Computed values

crystal, space group, system, method, remark, surface energy [J/m²]
(11-20)-oriented intermetallic AgCu4Al3 surface, "P3m1, No. 156", 4.1 Å thick, PBEsol, -, 1.37
Ba3IrO6, C2/m, "(010) surface, 12.0 Å film", MACE-MPA-0 (machine-learned potential), not the ground state, 0.63
(110)-oriented intermetallic CoNi2Ga3 surface, "P4/mmm, No. 123", 8.0 Å thick, SevenNet-0 (machine-learned potential), -, 0.94
bismuth indium oxide BiInO3, "Pna21, No. 33", "(100) slab, 8.9 Å thick", PBEsol, -, 0.86